Calculated properties

r²SCAN+D4 run on MgZnSi in F-43m (remark: doubtful) finished: mixing energy relative to Mg2Si and Zn2Si in the Fm-3m structure = -10.01 meV atom⁻¹